Computed values

[rev-vdW-DF2] CHCCH on the mixed aluminum/ruthenium-terminated RuAl (110) surface (remark: this method missed its lab check): formation energy (against CH4(g) and H2(g)) = 3.58 eV
[optB88-vdW//rev-vdW-DF2] CH₃C adsorbed on the (101̄1) facet of Ni₂Al₃ with Al as the terminating layer (remark: the same calculation in rev-vdW-DF2 missed its lab check): formation energy (against CH4(g) and H2(g)) = 0.88 eV
[HSE06] interstitial O near the interface in model 2 of a-SiO₂ on a-InGaZnO₄, 1.1 Å past interface 2 into the amorphous SiO₂, for q = +1 bound to 1 In + 1 O, for q = -2 bound to 3 In, E_F at the a-InGaZnO₄ valence-band edge, reference O₂ molecules (remark: one site in one model; includes a wider rearrangement of the stack; the defect moves or rebonds away from this site; not converged with the cell's size; not checked against measurements): formation energy (charge -1) = 3.78 eV
[r²SCAN+rVV10//rev-vdW-DF2] adsorbed PtF on Pt(111) (remark: the same calculation in rev-vdW-DF2 missed its lab check): formation energy (against Pt(s), HF(g) and H2(g)) = 0.98 eV
[r²SCAN+rVV10//rev-vdW-DF2] NH₂NH on Ru(0001) with 1.3 hfac nm⁻² preadsorbed, 1.59 nm² cell, hfac: hexafluoroacetylacetonate (remark: the same calculation in rev-vdW-DF2 missed its lab check on clean surfaces): formation energy (against NH3(g) and H2(g)) = -0.36 eV
[rev-vdW-DF2] SiH₃SiHSiH₃ adsorbed on (112)-oriented, Si-terminated tetragonal MoSi₂ after prior adsorption of 6.5 Br atoms/nm², slab area 1.24 × 10⁻¹⁴ cm² per cell (remark: this method missed its lab check on clean surfaces; the surface itself rearranges; the layer rearranges into a higher form than its reference, and a lower one may exist; the layer has a lower arrangement that the search missed): formation energy (against SiH4(g) and H2(g)) = -0.12 eV, change in adsorption energy from the clean surface (positive if weaker) = 0.96 eV
[HISS] substitutional N on the O site near the interface of Al₂O₃ on Al₀.₂₅Ga₀.₇₅N(0001), 1.7 Å into the amorphous Al2O3 from interface 2, the N face, (000-1), of Al0.25Ga0.75N against Al2O3, at a site bonded to 3 Al, Fermi level at the VBM of Al0.25Ga0.75N, against N2 molecules and O2 molecules (remark: one site in one model; the defect moves or rebonds away from this site; not checked against measurements): formation energy (charge -1) = 7.07 eV
[HSE06] interstitial F near the interface of amorphous Al2O3 on amorphous InGaZn4O7, 7.0 Å into the amorphous InGaZn4O7 from interface 1, bonded to 1 In + 1 Zn at charge +1, bonded to 1 In + 1 Zn at charge -1, Fermi level at the VBM of amorphous InGaZn4O7, against F2 molecules (remark: one site in one model; not checked against measurements): formation energy (charge +1) = -3.47 eV, formation energy (charge 0) = -1.80 eV, formation energy (charge -1) = -0.91 eV
[DD-PBE0] O_i in a-In-Ga-Zn-O (In:Ga:Zn = 5:1:3), site hosting a peroxide anion at net defect charge 0, cation–O distances 1.97 Å (Zn) and 2.35 Å (In) for one atom, 2.11 and 2.16 Å (both In) for the other, electron chemical potential at the CBM, ½O₂ reference state (remark: a learned potential made the glass; not checked against measurements, and a related check on crystals missed; one site in one model): formation energy (charge -2) = -0.85 eV
[optB88-vdW//rev-vdW-DF2] CH₂C(CH₂)NC on δ-Ni₂Si(100) in the b < a < c setting, Ni-terminated, precovered with Si (7.6 nm⁻²), slab area 1.05 × 10⁻¹⁴ cm² per cell (remark: the same calculation in rev-vdW-DF2 missed its lab check on clean surfaces): formation energy (against CH4(g), NH3(g) and H2(g)) = 4.99 eV, change in adsorption energy from the clean surface (positive if weaker) = 0.19 eV
[HISS] substitutional F on the O site in amorphous In-Zn-O (In:Zn = 1:3), fourfold oxygen site, bonds before substitution 1.95, 2.00 and 2.03 Å to Zn and 2.05 Å to In, ε_F at the CBM, ½F₂ and ½O₂ as references (remark: a learned potential made the glass; not checked against measurements; one site in one model; includes a lasting rearrangement of the glass): formation energy (charge +1) = -0.90 eV
[HSE06 (relaxed in HSE06)] a-InGaZnO₄ with interstitial O, at a site where it rests at charge 0 as a peroxide ion, with O bonded to Ga at 2.00 Å, Zn at 2.28 Å, and O bonded to Ga at 1.93 Å, Zn at 2.14 Å, In at 2.43 Å, Fermi level at the conduction band minimum, against ½O2 (remark: a learned potential made the glass; not checked against measurements, and a related check on crystals missed; one site in one model): formation energy (charge -1) = -0.05 eV
[RPBE//rev-vdW-DF2] CC(O)CHC(CF₂)O* on Al/Cu-terminated θ-CuAl₂(101) (remark: the same calculation in rev-vdW-DF2 missed its lab check): formation energy (against CH4(g), H2O(g), HF(g) and H2(g)) = 10.01 eV
[HISS] O_i in a-In-Ga-Zn-O (In:Ga:Zn = 3:1:1), at a site where it rests at charge 0 as a peroxide ion, with O bonded to Zn at 1.97 Å, Ga at 2.04 Å, and O bonded to In at 2.09 Å, In at 2.19 Å, Fermi level at the conduction band minimum, against ½O2 (remark: a learned potential made the glass; not checked against measurements, and a related check on crystals missed; a single hole may be bound too weakly; one site in one model; includes a lasting rearrangement of the glass): formation energy (charge -1) = 0.39 eV
[HISS] W on Si's site near the interface of pseudomorphic Si0.75Ge0.25 on Si(001), 2.0 Å into the Si from interface 1, at a site bonded to 4 Si, Fermi level at the VBM of Si0.75Ge0.25, against bcc W and Si (remark: one site in one model; a hybrid's energy for a metal is a doubtful reference; not checked against measurements): formation energy (charge 0) = 3.94 eV, formation energy (charge -1) = 5.05 eV
[rev-vdW-DF2] nitrogen adatom on the (0001) face of Ti₅Si₃ with both silicon and titanium in the terminating layer (remark: this method missed its lab check; the program warned about an electronic state; an adsorbed atom has sunk below the surface): formation energy (against NH3(g) and H2(g)) = -3.50 eV
[r²SCAN+rVV10//rev-vdW-DF2] SiH2I adsorbed on Si-terminated TaSi2(10-12) precovered with 6.5 I per nm², 1.53 nm² cell (remark: the same calculation in rev-vdW-DF2 missed its lab check on clean surfaces; the surface itself rearranges; the layer rearranges into a higher form than its reference, and a lower one may exist; the search may have missed a lower arrangement of the layer): formation energy (against SiH4(g), HI(g) and H2(g)) = -0.26 eV, change in adsorption energy from the clean surface (positive if weaker) = 1.61 eV
[HISS] interstitial O defect in the near-interface region of an amorphous Al₂O₃/bixbyite In₂O₃(001) stack, 2.7 Å into the amorphous Al2O3 from interface 2, bonded to 1 Al + 1 In + 1 O at charge +2, bonded to 2 Al + 2 In at charge -2, Fermi level at the VBM of bixbyite In2O3, against O2 molecules (remark: one site in one model; not checked against measurements): formation energy (charge 0) = 0.70 eV
[HISS] interstitial O near the interface of SiO₂ on the polar faces of GaN, 0.2 Å into the GaN from interface 1, the Ga face, (0001), of GaN against SiO2, bonded to 2 Ga + 1 N at charge +2, bonded to 3 Ga at charge -2, Fermi level at the VBM of GaN, against O2 molecules (remark: one site in one model; not checked against measurements): formation energy (charge +2) = -0.81 eV, formation energy (charge +1) = -0.98 eV, formation energy (charge 0) = 0.00 eV, formation energy (charge -1) = 3.04 eV, formation energy (charge -2) = 5.57 eV
[rev-vdW-DF2] cyclo[CCHCHCHCH] on Sc/Si-terminated (010)-oriented ScSi (axes chosen so that c < a < b) (remark: this method missed its lab check): formation energy (against CH4(g) and H2(g)) = 4.79 eV
[rev-vdW-DF2] Ta(CH₃OH)(CH₃O)₄(NH₂) on N-terminated ε-TaN(101̄1) (remark: this method missed its lab check; some starts fell apart, so it may be short-lived): formation energy (against Ta(s), CH4(g), H2O(g), NH3(g) and H2(g)) = -2.41 eV
[optB88-vdW//rev-vdW-DF2] Hf(NH2)Cp2Cl2 adsorbed on Hf/N-terminated HfN(100) (remark: the same calculation in rev-vdW-DF2 missed its lab check; an adsorbate's ring lies on the surface, and has nearly left its metal): formation energy (against Hf(s), CH4(g), HCl(g), NH3(g) and H2(g)) = 2.41 eV
[RPBE//rev-vdW-DF2] atomic Si adsorbed on Si-terminated Mo3Si(110) precovered with 14.8 Si per nm², 1.35 nm² cell (remark: the same calculation in rev-vdW-DF2 missed its lab check on clean surfaces; the layer has a lower arrangement that the search missed): formation energy (against SiH4(g) and H2(g)) = 0.45 eV, change in adsorption energy from the clean surface (positive if weaker) = 0.75 eV
[HSE06] interstitial H atom in the vicinity of the a-ZrO₂/a-Al₂O₃ interface, d = 4.2 Å from interface 2 into a-ZrO₂, bonding: 1 O (q = +1), 2 Zr (q = -2), E_F = VBM of a-ZrO₂, reference: molecular H₂ (remark: one site in one model; not checked against measurements): formation energy (charge +1) = -3.01 eV, formation energy (charge -1) = 4.15 eV, formation energy (charge -2) = 8.98 eV